DFT results

TS1 (aqueous B–N cleavage by HF₂⁻, B(OH)₂-NHSiH₃ cluster model of SiBN), 3 further explicit waters, etchant at 1 mol/L, associative path; at this point: B-F forms and H transfer by ωB97M-V/SMD//B3LYP-D4 => B-N Wiberg bond order (bond to the leaving group) 0.98, intrinsic atomic orbital charge on the central B 0.86 e, intrinsic atomic orbital charge on the leaving N -1.03 e, B-F Wiberg bond order (forming bond) 0.26
first intermediate in the aqueous cleavage of the B-N bond of B(OH)2-NHSiH3 (a cluster model of SiBN) by F⁻, 3 further explicit waters, etchant at 1 mol/L, associative path; at this point: adduct by ωB97M-V/SMD//B3LYP-D4 => B-N Wiberg bond order (bond to the leaving group) 0.81, intrinsic atomic orbital charge on the central B 0.89 e, intrinsic atomic orbital charge on the leaving N -1.04 e, B-F Wiberg bond order (new bond) 0.66
third transition state in the aqueous cleavage of the B-N bond of B(OH)2-NHSiH3 (a cluster model of SiBN) by water, 3 further explicit waters, in pure water, associative path; at this point: B-N breaks by ωB97M-V/SMD//B3LYP-D4 => B-N Wiberg bond order (bond to the leaving group) 0.26, intrinsic atomic orbital charge on the central B 0.92 e, intrinsic atomic orbital charge on the leaving N -0.94 e
the first intermediate in the aqueous cleavage of the B-N bond of B(OH)2-NHBH2 (a cluster model of boron nitride) by water (helped by H3PO4), 3 further explicit waters, etchant at 1 mol/L, associative path; at this point: adduct by ωB97M-V/SMD//B3LYP-D4 => B-N Wiberg bond order (bond to the leaving group) 0.84, intrinsic atomic orbital charge on the central B 0.87 e, intrinsic atomic orbital charge on the leaving N -0.80 e
fourth transition state in the aqueous cleavage of the B-N bond of B(OH)2-NHBH2 (a cluster model of boron nitride) by H3PO4, 3 further explicit waters, etchant at 1 mol/L, associative path; at this point: B-N breaks and H transfer by ωB97M-V/SMD//B3LYP-D4 => B-N Wiberg bond order (bond to the leaving group) 0.33, intrinsic atomic orbital charge on the central B 0.89 e, intrinsic atomic orbital charge on the leaving N -0.76 e
third transition state in the aqueous cleavage of the B-N bond of B(OH)2-NHSiH3 (a cluster model of SiBN) by F⁻, 3 further explicit waters, etchant at 1 mol/L, associative path; at this point: H transfer by ωB97M-V/SMD//B3LYP-D4 => B-N Wiberg bond order (bond to the leaving group) 0.53, intrinsic atomic orbital charge on the central B 0.90 e, intrinsic atomic orbital charge on the leaving N -0.88 e
first transition state in the aqueous cleavage of the B-N bond of B(OH)2-NHBH2 (a cluster model of boron nitride) by HF2⁻, 3 further explicit waters, etchant at 1 mol/L, associative path; at this point: B-F forms by ωB97M-V/SMD//B3LYP-D4 => B-N Wiberg bond order (bond to the leaving group) 0.84, intrinsic atomic orbital charge on the central B 0.88 e, intrinsic atomic orbital charge on the leaving N -0.81 e, B-F Wiberg bond order (forming bond) 0.32
first saddle point on the reaction path for B–N bond rupture by HF in water-solvated B(OH)₂-NHSiH₃ (cluster model for SiBN), 3 further explicit waters, etchant at 1 mol/L, associative path; at this point: B-F forms and H transfer by ωB97M-V/SMD//B3LYP-D4 => B-N Wiberg bond order (bond to the leaving group) 0.94, intrinsic atomic orbital charge on the central B 0.86 e, intrinsic atomic orbital charge on the leaving N -1.04 e, B-F Wiberg bond order (forming bond) 0.32
second transition state in the aqueous cleavage of the B-N bond of B(NH2)(OH)-NHB(NH2)2 (a cluster model of boron nitride) by HF with H3O⁺, 3 further explicit waters, etchant at 1 mol/L, its parts already together, associative path; at this point: 3 H transfers by ωB97M-V/SMD//B3LYP-D4 => B-N Wiberg bond order (bond to the leaving group) 0.81, intrinsic atomic orbital charge on the central B 0.90 e, intrinsic atomic orbital charge on the leaving N -0.88 e
second intermediate in the aqueous cleavage of the B-N bond of B(OH)2-NHSiH3 (a cluster model of SiBN) by F⁻, 3 further explicit waters, etchant at 1 mol/L, associative path; at this point: adduct by ωB97M-V/SMD//B3LYP-D4 => B-N Wiberg bond order (bond to the leaving group) 0.58, intrinsic atomic orbital charge on the central B 0.92 e, intrinsic atomic orbital charge on the leaving N -0.90 e, B-F Wiberg bond order (new bond) 0.69
the second transition state in the aqueous cleavage of the B-N bond of B(NH2)(OH)-NHB(NH2)2 (a cluster model of boron nitride) by acid hydrolysis with H3O⁺, 3 further explicit waters, etchant at 1 mol/L, associative path; at this point: 2 H transfers by ωB97M-V/SMD//B3LYP-D4 => B-N Wiberg bond order (bond to the leaving group) 0.88, intrinsic atomic orbital charge on the central B 0.82 e, intrinsic atomic orbital charge on the leaving N -0.86 e
first transition state in the aqueous cleavage of the B-N bond of B(OH)2-NHBH2 (a cluster model of boron nitride) by HF, 3 further explicit waters, etchant at 1 mol/L, associative path; at this point: B-F forms and H transfer by ωB97M-V/SMD//B3LYP-D4 => B-N Wiberg bond order (bond to the leaving group) 0.84, intrinsic atomic orbital charge on the central B 0.90 e, intrinsic atomic orbital charge on the leaving N -0.82 e, B-F Wiberg bond order (forming bond) 0.28
fourth transition state in the aqueous cleavage of the B-N bond of B(NH2)(OH)-NHB(NH2)2 (a cluster model of boron nitride) by HF2⁻, 3 further explicit waters, etchant at 1 mol/L, associative path; at this point: B-N breaks by ωB97M-V/SMD//B3LYP-D4 => B-N Wiberg bond order (bond to the leaving group) 0.19, intrinsic atomic orbital charge on the central B 0.94 e, intrinsic atomic orbital charge on the leaving N -0.81 e